First-principles data

* Sn2Ge2S7Se (P3m1): PBEsol+D3 (remark: doubtful: it includes the strain energy of another functional's geometry) enthalpy of mixing ΔH_mix from the P3m1 end members Sn4S7Se and Ge4S7Se 37.19 meV/atom